Calculated properties

crystal; space group; case; theory; remark; result
Zn3Al2Sn3N8; P-4; Ge incorporated on the Al sublattice (GeAl) (site 2 of 2), 1-in-4 replacement; DFT-LDA; -; "calculated widest gap near the Fermi level 0.565 eV; calculated gap between filled and empty levels 0.000 eV"
Y3RuO7; C2221; -; HSE06 hybrid DFT; not the ground state; "calculated widest gap near the Fermi level 2.137 eV; calculated gap between filled and empty levels 2.137 eV; largest spin moment on one atom 1.826 μB"